DFT results

Within HSE06 ΔSCF on r²SCAN geometries, a chlorine–indium defect pair (Cl_{Se}–In_{Zn}) in zincblende zinc monoselenide (space group F-43m, cubic) (charge 0, atom: In with 3 Se at 2.72 to 3.08 Å, 1 Zn at 2.74 Å and 1 Cl at 2.94 Å, part of the defect) (remark: such values missed their lab check, which had only other elements) is found to have a core-level In 3d binding-energy shift (relative to In on Zn's site at charge +1) of -1.26 eV.
Within LAK ΔSCF on r²SCAN geometries, an In atom (with a share of the trapped electrons; neighbours O at 2.16, 2.17 and 2.21 Å; nearest metal Zn at 2.77 Å; 1.7 Å from the defect) at an O vacancy (charge 0; the missing O was bonded to 2 In and 2 Zn; nearest metals In at 1.7 Å, Zn at 1.9 Å, Zn at 2.1 Å, In at 2.9 Å and Zn at 3.2 Å) in non-crystalline In-Zn oxide of metal composition In:Zn = 1:5 (remark: not checked against measurements; a learned potential made the glass; it may ionize in a larger cell) is found to have a core-level In 3d binding-energy shift (relative to its element's mean in the defect-free film) of -0.35 eV.
The nearest metal to an H on metal at an O vacancy holding one H (charge +1) in non-crystalline In-Zn oxide of metal composition In:Zn = 5:1 was studied in HSE06 ΔSCF on r²SCAN geometries (remark: not checked against measurements; a learned potential made the glass; without the cell's charged background, about 0.2 eV higher per unit of positive charge; some sites include a lasting rearrangement of the glass), where its core-level In 3d binding-energy shift (relative to its element's mean in the defect-free film, mean over 14 sites where that is In) equals 0.26 eV, its core-level In 3d binding-energy shift (relative to its element's mean in the defect-free film, lowest of 14 sites where that is In) equals -0.25 eV, its core-level In 3d binding-energy shift (relative to its element's mean in the defect-free film, highest of 14 sites where that is In) equals 0.48 eV, its core-level In 3d binding-energy shift (relative to its element's mean in the defect-free film, mean over the 7 sites where it's bonded to 4 O and 1 H) equals 0.37 eV, its core-level In 3d binding-energy shift (relative to its element's mean in the defect-free film, mean over the 6 sites where it's bonded to 5 O and 1 H) equals 0.10 eV and its core-level Zn 2p binding-energy shift (relative to its element's mean in the defect-free film, mean over 7 sites where that is Zn) equals 0.43 eV.
Within PBEsol ΔSCF on HSE06 geometries, an In atom (bonded to 5 O at 2.05 to 2.16 Å; 3.0 Å from the defect's centre; 1.3 Å into the amorphous InGaZnO4 from the interface) at an O vacancy with added H (charge +1; 0.1 Å into the amorphous SiO2 from the interface) in a stack of amorphous SiO2 on an amorphous InGaZnO4 substrate (structural model 2) (remark: atoms' shifts narrowly missed their lab check; one small model of the interface; includes a wider rearrangement of the stack) is found to have a core-level In 3d binding-energy shift (relative to the same atom without the defect) of 0.34 eV, an initial-state part of the In 3d shift (relative to the same atom without the defect) of 0.40 eV and a final-state (screening) part of the In 3d shift (relative to the same atom without the defect) of -0.06 eV.
Within r²SCAN ΔSCF, an In atom (with a share of the trapped electrons; neighbours O at 2.15, 2.15, 2.20, 2.28 and 2.33 Å; nearest metal In at 2.96 Å; 3.13 Å from the defect) at interstitial H (charge -1; as a hydroxyl; nearest metals Ga at 2.4 Å, In at 2.6 Å, In at 2.7 Å, In at 2.8 Å and In at 2.9 Å) in non-crystalline In-Ga oxide of metal composition In:Ga = 3:1 (remark: not checked against measurements; a learned potential made the glass; metals trap two of the electrons, and in HSE06 such forms are almost never as stable as charge +1; includes a lasting rearrangement of the glass; without the cell's charged background, about 0.2 eV higher per unit of positive charge) is found to have a core-level In 3d binding-energy shift (relative to its element's mean in the defect-free film) of -0.50 eV.
Within r²SCAN ΔSCF, an In atom (neighbours O at 2.07, 2.07, 2.08, 2.13 and 2.23 Å; nearest metal Zn at 3.25 Å; 2.8 Å from the defect) at interstitial H (charge +1; as a hydroxyl; nearest metals Zn at 2.3 Å, In at 2.6 Å, In at 2.7 Å, In at 2.8 Å and In at 3.0 Å) in non-crystalline In-Zn oxide of metal composition In:Zn = 2:1 (remark: not checked against measurements; a learned potential made the glass; without the cell's charged background, about 0.2 eV higher per unit of positive charge) is found to have a core-level In 3d binding-energy shift (relative to its element's mean in the defect-free film) of -0.10 eV.
Within HSE06 ΔSCF on r²SCAN geometries, an In atom (with a share of the trapped electrons; neighbours O at 2.14, 2.16, 2.17 and 2.22 Å; nearest metal In at 2.93 Å; 1.98 Å from the defect) at an O vacancy (charge 0; the missing O was bonded to 2 In and 1 Zn; nearest metals In at 2.0 Å, In at 2.1 Å, Zn at 2.6 Å, Zn at 2.8 Å and Zn at 3.4 Å) in non-crystalline In-Zn oxide of metal composition In:Zn = 1:3 (remark: not checked against measurements; a learned potential made the glass; it may ionize in a larger cell) is found to have a core-level In 3d binding-energy shift (relative to its element's mean in the defect-free film) of -0.65 eV.
An In atom (bonded to 5 O at 2.08 to 2.44 Å; 2.4 Å from the defect's centre; 6.0 Å into the amorphous InGaZnO4 from the other interface) at an O vacancy with added F (charge +1; 6.0 Å into the amorphous InGaZnO4 from the interface) in a stack of amorphous Al2O3/amorphous InGaZnO4 heterostructure was studied in r²SCAN ΔSCF on HSE06 geometries (remark: atoms' shifts narrowly missed their lab check; one small model of the interface; includes a wider rearrangement of the stack), where its core-level In 3d binding-energy shift (relative to the mean line inside the amorphous InGaZnO4 without the defect) equals 0.30 eV.
Within r²SCAN ΔSCF on HSE06 geometries, an In atom (bonded to 5 O at 2.08 to 2.31 Å and 1 S at 2.69 Å; bonded to the added S; 1.1 Å into the amorphous HfO2 from the interface) at an O vacancy with added S (charge +2; 2.6 Å into the amorphous HfO2 from the interface) in a stack of amorphous HfO2/amorphous In2O3 heterostructure (remark: atoms' shifts narrowly missed their lab check; one small model of the interface; includes a wider rearrangement of the stack; includes this model's interface dipole) is found to have a core-level In 3d binding-energy shift (relative to the mean line inside the amorphous In2O3 without the defect) of 0.09 eV.
Within LAK ΔSCF on r²SCAN geometries, an In atom (with a share of the trapped electrons; neighbours O at 2.17, 2.22, 2.24, 2.31 and 2.31 Å; nearest metal Ga at 2.66 Å; 3.66 Å from the defect) at interstitial H (charge -1; as a hydroxyl; nearest metals Ga at 2.4 Å, Ga at 2.6 Å, Ga at 2.7 Å, Ga at 2.7 Å and Ga at 2.8 Å) in amorphous In-Ga oxide (In:Ga = 1:5) (remark: not checked against measurements; a learned potential made the glass; metals trap two of the electrons, and in HSE06 such forms are almost never as stable as charge +1; without the cell's charged background, about 0.2 eV higher per unit of positive charge) is found to have a core-level In 3d binding-energy shift (relative to its element's mean in the defect-free film) of -0.32 eV.
Within HSE06 ΔSCF, an In atom (bonded to 4 O at 2.17 to 2.31 Å and 1 Zn at 2.65 Å; 1.9 Å from the defect's centre; 1.4 Å into the amorphous In3GaZn2O8 from the interface) at an O vacancy (charge 0; 0.4 Å into the amorphous HfO2 from the interface) in a stack of amorphous HfO2/amorphous In3GaZn2O8 heterostructure (remark: atoms' shifts narrowly missed their lab check; one small model of the interface) is found to have a core-level In 3d binding-energy shift (relative to the mean line inside the amorphous In3GaZn2O8 without the defect) of -0.73 eV.
Within r²SCAN ΔSCF, an In atom (with a share of the trapped electrons; neighbours O at 2.10, 2.14 and 2.15 Å; nearest metal Zn at 2.63 Å; 2.47 Å from the defect) at interstitial H (charge -1; as a hydroxyl; nearest metals Zn at 2.4 Å, In at 2.5 Å, Zn at 2.7 Å, In at 2.8 Å and In at 3.0 Å) in amorphous 4:1:1 indium-gallium-zinc oxide (remark: not checked against measurements; a learned potential made the glass; it may ionize in a larger cell; metals trap two of the electrons, and in HSE06 such forms are almost never as stable as charge +1; without the cell's charged background, about 0.2 eV higher per unit of positive charge) is found to have a core-level In 3d binding-energy shift (relative to its element's mean in the defect-free film) of -0.62 eV.
Within HSE06 ΔSCF on r²SCAN geometries, the metal atom (of those within 4 Å) whose 1s level changes most at an O vacancy (charge +2) in amorphous 3:1:2 indium-gallium-zinc oxide (remark: not checked against measurements; a learned potential made the glass; without the cell's charged background, about 0.2 eV higher per unit of positive charge; some sites aren't minima in HSE06; some sites include a lasting rearrangement of the glass) is found to have a core-level In 3d binding-energy shift (relative to its element's mean in the defect-free film, mean over 17 sites where that is In) of 0.48 eV, a core-level In 3d binding-energy shift (relative to its element's mean in the defect-free film, lowest of 17 sites where that is In) of -0.01 eV, a core-level In 3d binding-energy shift (relative to its element's mean in the defect-free film, highest of 17 sites where that is In) of 0.98 eV and a core-level In 3d binding-energy shift (relative to its element's mean in the defect-free film, mean over the 11 sites where it's bonded to 5 O) of 0.45 eV.
Within LAK ΔSCF on r²SCAN geometries, an In atom (neighbours O at 2.09, 2.10, 2.16, 2.16 and 2.30 Å; nearest metal Ga at 3.01 Å) in amorphous In-Ga-Zn oxide (In:Ga:Zn = 10:1:1) (defect-free, quenched sample 6) (remark: not checked against measurements; a learned potential made the glass) is found to have a core-level In 3d binding-energy shift (relative to its element's mean in the defect-free film) of 0.17 eV.
Within LAK ΔSCF on r²SCAN geometries, an In atom (with a share of the trapped electrons; neighbours O at 2.16, 2.23 and 2.29 Å; nearest metal Zn at 2.89 Å; 2.73 Å from the defect) at interstitial H (charge -1; as a hydroxyl; nearest metals Zn at 2.5 Å, Zn at 2.6 Å, Ga at 2.7 Å, In at 2.7 Å and In at 2.8 Å) in amorphous 5:1:6 indium-gallium-zinc oxide (remark: not checked against measurements; a learned potential made the glass; it may ionize in a larger cell; metals trap two of the electrons, and in HSE06 such forms are almost never as stable as charge +1; includes a lasting rearrangement of the glass; without the cell's charged background, about 0.2 eV higher per unit of positive charge) is found to have a core-level In 3d binding-energy shift (relative to its element's mean in the defect-free film) of -0.23 eV.
Within HSE06 ΔSCF on r²SCAN geometries, an In atom (neighbours O at 2.12, 2.12, 2.17, 2.18 and 2.44 Å; H at 1.93 Å; nearest metal Ga at 3.06 Å; 1.93 Å from the defect) at interstitial H (charge -1; as H on metal; nearest metals In at 1.9 Å, In at 1.9 Å, Ga at 2.3 Å, In at 3.2 Å and Ga at 3.3 Å) in non-crystalline In-Ga oxide of metal composition In:Ga = 2:1 (remark: not checked against measurements; a learned potential made the glass; usually not the lowest form at this charge; without the cell's charged background, about 0.2 eV higher per unit of positive charge) is found to have a core-level In 3d binding-energy shift (relative to its element's mean in the defect-free film) of -0.03 eV.
Within HSE06 ΔSCF on r²SCAN geometries, an In atom (neighbours O at 2.02, 2.05, 2.09 and 2.12 Å; nearest metal Zn at 3.06 Å; 2.63 Å from the defect) at an O vacancy (charge +2; the missing O was bonded to 1 In, 1 Ga and 2 Zn; nearest metals Zn at 2.6 Å, In at 2.6 Å, Ga at 2.7 Å, Zn at 2.8 Å and Ga at 3.2 Å) in amorphous 1:1:4 indium-gallium-zinc oxide (remark: not checked against measurements; a learned potential made the glass; without the cell's charged background, about 0.2 eV higher per unit of positive charge) is found to have a core-level In 3d binding-energy shift (relative to its element's mean in the defect-free film) of 0.72 eV.
An In atom (neighbours O at 2.10, 2.14, 2.18, 2.27, 2.32 and 2.39 Å; nearest metal In at 3.15 Å; 2.4 Å from the defect) at interstitial H (charge +1; as a hydroxyl; nearest metals In at 2.4 Å, In at 2.7 Å, In at 2.8 Å, In at 2.9 Å and In at 3.7 Å) in In2O3 with an amorphous structure was studied in HSE06 ΔSCF on r²SCAN geometries (remark: not checked against measurements; a learned potential made the glass; without the cell's charged background, about 0.2 eV higher per unit of positive charge), where its core-level In 3d binding-energy shift (relative to its element's mean in the defect-free film) equals 0.63 eV.
An In atom (with a share of the trapped electrons; neighbours O at 2.14, 2.16, 2.18 and 2.32 Å; nearest metal Ga at 2.58 Å; 4.2 Å from the defect) at interstitial H (charge -1; as a hydroxyl; nearest metals Zn at 2.5 Å, Ga at 2.5 Å, Zn at 2.6 Å, Ga at 2.7 Å and Zn at 2.8 Å) in amorphous 1:1:2 indium-gallium-zinc oxide was studied in r²SCAN ΔSCF (remark: not checked against measurements; a learned potential made the glass; metals trap two of the electrons, and in HSE06 such forms are almost never as stable as charge +1; includes a lasting rearrangement of the glass; without the cell's charged background, about 0.2 eV higher per unit of positive charge), where its core-level In 3d binding-energy shift (relative to its element's mean in the defect-free film) equals -0.32 eV.
An In atom (neighbours O at 2.16, 2.16, 2.19, 2.24, 2.32 and 2.50 Å; nearest metal Zn at 2.99 Å) in amorphous 1:2:1 indium-gallium-zinc oxide (non-defective cell, melt-quench realization 7) was studied in HSE06 ΔSCF on r²SCAN geometries (remark: not checked against measurements; a learned potential made the glass), where its core-level In 3d binding-energy shift (relative to its element's mean in the defect-free film) equals 0.62 eV.
Within LAK ΔSCF on r²SCAN geometries, an In atom (with a share of the trapped electrons; neighbours O at 2.12, 2.22, 2.29 and 2.38 Å; nearest metal Zn at 2.84 Å; 1.95 Å from the defect) at an O vacancy with one H 3.6 Å away (charge -1; as H on metal; the missing O was bonded to 1 In and 3 Zn; the metals nearest to the vacant site are In at 2.0 Å, Zn at 2.1 Å, In at 2.4 Å, In at 2.6 Å and Zn at 3.1 Å) in non-crystalline In-Zn oxide of metal composition In:Zn = 1:1 (remark: not checked against measurements; a learned potential made the glass; it may ionize in a larger cell; metals trap two of the electrons, and in HSE06 such forms are almost never as stable as charge +1; without the cell's charged background, about 0.2 eV higher per unit of positive charge) is found to have a core-level In 3d binding-energy shift (relative to its element's mean in the defect-free film) of -0.65 eV.
Within PBEsol ΔSCF on HSE06 geometries, an In atom (bonded to 4 O at 2.05 to 2.07 Å; 3.0 Å from the defect's centre; 5.4 Å into the amorphous InGa3Zn2O8 from the other interface) at an O vacancy with added 2 H (charge +4; 6.2 Å into the amorphous InGa3Zn2O8 from the interface) in a stack of amorphous HfO2/amorphous InGa3Zn2O8 heterostructure (remark: atoms' shifts narrowly missed their lab check; one small model of the interface; includes a wider rearrangement of the stack; atoms move off their sites; the passivant doesn't stay bonded at the defect) is found to have a core-level In 3d binding-energy shift (relative to the mean line inside the amorphous InGa3Zn2O8 without the defect) of 0.90 eV, an initial-state part of the In 3d shift (relative to the mean line inside the amorphous InGa3Zn2O8 without the defect) of 0.96 eV and a final-state (screening) part of the In 3d shift (relative to the mean line inside the amorphous InGa3Zn2O8 without the defect) of -0.06 eV.
Within HSE06 ΔSCF on r²SCAN geometries, an In atom (with a share of the trapped electrons; neighbours O at 2.24, 2.25, 2.29, 2.31 and 2.61 Å; nearest metal Ga at 3.15 Å; 1.74 Å from the defect) at an O vacancy (charge 0; the missing O was bonded to 3 In and 1 Ga; nearest metals In at 1.7 Å, In at 2.0 Å, In at 2.4 Å, Ga at 2.4 Å and Ga at 3.4 Å) in amorphous In-Ga oxide (In:Ga = 1:1) (remark: not checked against measurements; a learned potential made the glass) is found to have a core-level In 3d binding-energy shift (relative to its element's mean in the defect-free film) of -0.72 eV.
Within HSE06 ΔSCF, an In atom (bonded to 4 O at 2.06 to 2.22 Å and 1 N at 2.16 Å; bonded to the added N; 6.4 Å into the amorphous In3GaZn2O8 from the interface) at an O vacancy with added N (charge -1; 6.8 Å into the amorphous In3GaZn2O8 from the interface) in a stack of amorphous Al2O3/amorphous In3GaZn2O8 heterostructure (remark: atoms' shifts narrowly missed their lab check; one small model of the interface; includes a wider rearrangement of the stack) is found to have a core-level In 3d binding-energy shift (relative to the mean line inside the amorphous In3GaZn2O8 without the defect) of -0.65 eV.
Te on As's site next to a vacancy of Ga in CuAu-I ordered InGaAs2 (space group P-4m2) (In and Ga in alternate (001) planes (the real alloy is mostly random), charge -2, atom: In with 3 As at 2.62 to 2.63 Å and 1 Te at 2.80 Å, 2.8 Å from the defect) was studied in HSE06 ΔSCF on r²SCAN geometries (remark: such values missed their lab check, which had only other elements; one k-point can split like atoms by about 0.3 eV), where its core-level In 3d binding-energy shift (relative to the perfect crystal) equals -0.25 eV.
An In atom (with a share of the trapped electrons; neighbours O at 2.17, 2.22 and 2.23 Å; nearest metal Zn at 2.58 Å; 1.42 Å from the defect) at an O vacancy with one H 2.7 Å away (charge -1; as H on metal; the missing O was bonded to 1 In and 3 Zn; the metals nearest to the vacant site are In at 1.4 Å, Zn at 2.2 Å, Zn at 2.4 Å, Zn at 3.0 Å and In at 3.2 Å) in InGaZnO4 with an amorphous structure was studied in LAK ΔSCF on r²SCAN geometries (remark: not checked against measurements; a learned potential made the glass; metals trap two of the electrons, and in HSE06 such forms are almost never as stable as charge +1; includes a lasting rearrangement of the glass; without the cell's charged background, about 0.2 eV higher per unit of positive charge), where its core-level In 3d binding-energy shift (relative to its element's mean in the defect-free film) equals -0.32 eV.
Within LAK ΔSCF on r²SCAN geometries, an In atom (with a share of the trapped electrons; neighbours O at 2.11, 2.12, 2.13 and 2.18 Å; nearest metal Zn at 2.83 Å; 2.09 Å from the defect) at an O vacancy (charge 0; the missing O was bonded to 3 In and 1 Zn; nearest metals Zn at 1.5 Å, In at 2.1 Å, In at 2.1 Å, In at 2.6 Å and In at 3.5 Å) in amorphous 2:1:1 indium-gallium-zinc oxide (remark: not checked against measurements; a learned potential made the glass; it may ionize in a larger cell) is found to have a core-level In 3d binding-energy shift (relative to its element's mean in the defect-free film) of -0.68 eV.